Formula & Case & Theory & Remark & Molecular adsorption energy (negative if bound) [eV] \\
\hline
amorphous HfO2 with 6.7 F per nm² & (cyclopentadienyl)tris(dimethylamido)hafnium adsorbed, 1.19 nm² cell & r²SCAN+rVV10 & not checked against measurements; one patch of a glass that a learned potential made; the slab has a lower form & -2.39 \\